1. SnSi3C [Imm2], (010) surface, 3.8 Å film: r2SCAN+SOC γ_surf 1.12 J m-2
2. Ni₂Cu(101) [I4₁/amd, tetragonal], 10.3 Å film: EAM (force field) γ_surf 3.09 J m-2
3. NbW₂Mo₃(010) [Cmmm, orthorhombic], 9.5 Å film: HISS (remark: doubtful: it includes the strain energy of another functional's geometry) γ_surf 4.80 J m-2
4. TiNbGe(101) [P4/nmm, tetragonal], 9.7 Å film: HISS (remark: doubtful: it includes the strain energy of another functional's geometry) γ_surf 2.70 J m-2
5. TiW₄(101) [I4/m, tetragonal], 8.6 Å film: mBEEF (remark: doubtful: it includes the strain energy of another functional's geometry) γ_surf 3.54 J m-2
6. HfTiTaPd [P4mm], (110) surface, 6.8 Å film: r2SCAN γ_surf 2.17 J m-2
7. Rh₃Al₄(0001) [R3̄m, rhombohedral], 6.7 Å film: r2SCAN γ_surf 1.65 J m-2
8. Pb₄Se₃Te(100) [Imm2, orthorhombic], 15.5 Å film: PET-MAD-S 1.6 (machine-learned potential) γ_surf 0.21 J m-2
9. FePt₂(001) [I4/mmm, tetragonal], 11.3 Å film: EAM (force field) γ_surf 2.61 J m-2
10. Cr₃N(112̄0) [P6₃22, hexagonal], 11.5 Å film: PBEsol γ_surf 3.28 J m-2
11. CdCN₂(112̄0) [R3̄m, rhombohedral], 15.9 Å film: PBEsol γ_surf 0.48 J m-2
12. SrAu2ZnGa [I-4m2], (100) surface, 6.4 Å film: PET-OMat-S (machine-learned potential) γ_surf 0.69 J m-2
13. CaY2Ru [P4/mmm], (110) surface, 7.2 Å film: PET-MAD-S 1.6 (machine-learned potential) γ_surf 0.91 J m-2
14. MgHg₂Zn₂Se₅(100) [I4̄m2, tetragonal], 6.2 Å film: HSE06 γ_surf 0.32 J m-2
15. CaSc₂Zn₉(100) [C2/m, monoclinic], 12.8 Å film: SG4 (remark: doubtful: it includes the strain energy of another functional's geometry) γ_surf 1.36 J m-2
16. Gd2O2Te [I4/mmm], (101) surface, 11.2 Å film: PBEsol γ_surf 0.96 J m-2
17. Cd4ZnTe5 [I-4], (100) surface, 20.2 Å film: LDA (remark: doubtful: it includes the strain energy of another functional's geometry) γ_surf 0.60 J m-2
18. CrCo₂Ge(110) [Fm3̄m, cubic], 4.0 Å film: LDA+SOC (remark: doubtful: it includes the strain energy of another functional's geometry) γ_surf 2.22 J m-2
19. Sr₂CeO₄(010) [Pbam, orthorhombic], 5.1 Å film: PBEsol γ_surf 0.91 J m-2
20. MgCd3S3Se [Cm], (010) surface, 10.3 Å film: r2SCAN+rVV10 (remark: doubtful: it includes the strain energy of another functional's geometry) γ_surf 0.58 J m-2
21. Ti₂As(001) [Pnma, orthorhombic], 12.2 Å film: PET-MAD-S 1.6 (machine-learned potential) γ_surf 1.96 J m-2
22. AgSn₂Sb(112̄0) [R3̄m, rhombohedral], 8.4 Å film: PBEsol γ_surf 0.51 J m-2
23. NaPSe₃(100) [P1̄, triclinic], 5.9 Å film: PBEsol+D3(BJ) (remark: doubtful: it includes the strain energy of another functional's geometry) γ_surf 0.32 J m-2
24. Ba₃In₂Ge₂(100) [Immm, orthorhombic], 6.7 Å film: r2SCAN γ_surf 0.70 J m-2